Computed values

PdYLiSi [F-43m, No. 216] / PBEsol+DMFT / largest lasting magnetic moment of any d shell in the paramagnetic regime 0.012 Bohr magnetons / largest instantaneous d-electron local moment 0.779 Bohr magnetons
Ti$_3$Te$_2$Se [R32, No. 155], cell parameters taken from Zr$_3$Te$_2$Se / PBEsol+DMFT / largest lasting magnetic moment of any d shell in the paramagnetic regime 0.223 Bohr magnetons / largest instantaneous d-electron local moment 1.724 Bohr magnetons / quasiparticle mass renormalisation 1.385
NbLi$_2$PO$_6$ [R-3, No. 148] / PBEsol+DMFT / largest lasting magnetic moment of any d shell in the paramagnetic regime 0.000 Bohr magnetons / largest instantaneous d-electron local moment 1.398 Bohr magnetons
RhIrBaO$_6$ [P312, No. 149], +1% uniaxial deformation along [0001] / PBEsol+DMFT / largest lasting magnetic moment of any d shell in the paramagnetic regime 0.000 Bohr magnetons / largest instantaneous d-electron local moment 1.275 Bohr magnetons / quasiparticle mass renormalisation 1.012
tetragonal IrV / PBEsol+DMFT / largest lasting magnetic moment of any d shell in the paramagnetic regime 0.309 Bohr magnetons / largest instantaneous d-electron local moment 1.868 Bohr magnetons / quasiparticle mass renormalisation 1.268
ReCr5 [P2/m] / PBEsol+DMFT / largest lasting magnetic moment of any d shell in the paramagnetic regime 0.333 Bohr magnetons / largest instantaneous d-electron local moment 2.056 Bohr magnetons / quasiparticle mass renormalisation 1.316
Ti6HfAl [P-6m2] / PBEsol+DMFT / largest lasting magnetic moment of any d shell in the paramagnetic regime 0.174 Bohr magnetons / largest instantaneous d-electron local moment 1.673 Bohr magnetons / quasiparticle mass renormalisation 1.198
RuW$_4$Ta$_3$ [Pmm2, No. 25] / PBEsol+DMFT / largest lasting magnetic moment of any d shell in the paramagnetic regime 0.079 Bohr magnetons / largest instantaneous d-electron local moment 1.557 Bohr magnetons / quasiparticle mass renormalisation 1.024
TiHfZrO [Immm, No. 71] / PBEsol+DMFT / largest lasting magnetic moment of any d shell in the paramagnetic regime 0.089 Bohr magnetons / largest instantaneous d-electron local moment 1.582 Bohr magnetons / quasiparticle mass renormalisation 1.076
PrFe2 [Fd-3m] / PBEsol+DMFT / largest lasting magnetic moment of any d shell in the paramagnetic regime 1.127 Bohr magnetons / largest instantaneous d-electron local moment 2.052 Bohr magnetons / quasiparticle mass renormalisation 2.483
Ni$_4$Mn$_3$Co [P4/mmm, No. 123] / PBEsol+DMFT (remark: not the ground state) / largest lasting magnetic moment of any d shell in the paramagnetic regime 2.274 Bohr magnetons / largest instantaneous d-electron local moment 2.853 Bohr magnetons
W$_2$NbTaC$_3$ [R3m, No. 160] / PBEsol+DMFT / largest lasting magnetic moment of any d shell in the paramagnetic regime 0.026 Bohr magnetons / largest instantaneous d-electron local moment 1.687 Bohr magnetons / quasiparticle mass renormalisation 1.015
MnCuP4 [P2/m] / PBEsol+DMFT / largest lasting magnetic moment of any d shell in the paramagnetic regime 0.195 Bohr magnetons / largest instantaneous d-electron local moment 1.830 Bohr magnetons / quasiparticle mass renormalisation 1.134
GaZn$_2$Ti$_3$ [Cmmm, No. 65] / PBEsol+DMFT / largest lasting magnetic moment of any d shell in the paramagnetic regime 0.389 Bohr magnetons / largest instantaneous d-electron local moment 1.728 Bohr magnetons / quasiparticle mass renormalisation 1.431
Rh2In2Sn [P-3m1] / PBEsol+DMFT / largest lasting magnetic moment of any d shell in the paramagnetic regime 0.045 Bohr magnetons / largest instantaneous d-electron local moment 1.133 Bohr magnetons / quasiparticle mass renormalisation 1.077
PdTi$_2$N [P6$_3$/mmc, No. 194] / PBEsol+DMFT / largest lasting magnetic moment of any d shell in the paramagnetic regime 0.124 Bohr magnetons / largest instantaneous d-electron local moment 1.543 Bohr magnetons / quasiparticle mass renormalisation 1.160